compound, symmetry, system, method, result
BaCu2S2, I41/amd, "light: 405, lifetime: 1, gap: HSE06, bands: semilocal", "a photovoltaic cell's simulation (drift-diffusion, with HSE06's gap and AMSET on r2SCAN's bands)", PCE under a 405 nm laser 58.7 %; open-circuit voltage under 405 nm laser illumination 2.20 V; short-circuit current density J_sc normalized to laser irradiance at 405 nm 321 mA/W; fill factor under 405 nm laser illumination 83 %
tetragonal BaCu₂O₂, "I4₁/amd, no. 141", "light: 405, lifetime: 1, gap: HSE06, bands: semilocal", "a photovoltaic cell's simulation (drift-diffusion, with HSE06's gap and AMSET on r2SCAN's bands)", PCE under a 405 nm laser 52.2 %; open-circuit voltage under 405 nm laser illumination 2.07 V; short-circuit current density J_sc normalized to laser irradiance at 405 nm 308 mA/W; fill factor under 405 nm laser illumination 82 %
tetragonal BaAu₂S₂, "I4₁/amd, no. 141", "light: 405, lifetime: 1, gap: HSE06, bands: semilocal", "a photovoltaic cell's simulation (drift-diffusion, with HSE06's gap and AMSET on r2SCAN's bands)", PCE under a 405 nm laser 51.8 %; open-circuit voltage under 405 nm laser illumination 2.00 V; short-circuit current density J_sc normalized to laser irradiance at 405 nm 296 mA/W; fill factor under 405 nm laser illumination 88 %
triclinic SbI₂Cl, "P1̄, no. 2", "light: 405, lifetime: 1, gap: HSE06, bands: semilocal", "a photovoltaic cell's simulation (drift-diffusion, with HSE06's gap and AMSET on r2SCAN's bands)", PCE under a 405 nm laser 61.8 %; open-circuit voltage under 405 nm laser illumination 2.14 V; short-circuit current density J_sc normalized to laser irradiance at 405 nm 323 mA/W; fill factor under 405 nm laser illumination 89 %
tetragonal SrAg₂S₂, "I4₁/amd, no. 141", "light: 405, lifetime: 1, gap: HSE06, bands: semilocal", "a photovoltaic cell's simulation (drift-diffusion, with HSE06's gap and AMSET on r2SCAN's bands)", PCE under a 405 nm laser 56.1 %; open-circuit voltage under 405 nm laser illumination 2.47 V; short-circuit current density J_sc normalized to laser irradiance at 405 nm 301 mA/W; fill factor under 405 nm laser illumination 76 %
Pb9TiO11, P4, -, "a photovoltaic cell's simulation (drift-diffusion, with HSE06's gap and AMSET on r2SCAN's bands)", PCE under a 405 nm laser 34.7 %; fill factor under 405 nm laser illumination 73 %; short-circuit current density J_sc normalized to laser irradiance at 405 nm 273 mA/W; open-circuit voltage under 405 nm laser illumination 1.73 V
β-plumbous oxide, -, -, "a photovoltaic cell's simulation (drift-diffusion, with HSE06's gap and AMSET on r2SCAN's bands)", PCE under a 405 nm laser 0.00 %